formula; space group; case; functional; result
KNa4CuP2; R-3m, no. 166; -; r2SCAN; E_form -0.45 eV/atom
Ba3SnO; Imma; (121) surface; r2SCAN+rVV10; ionisation energy 1.78 eV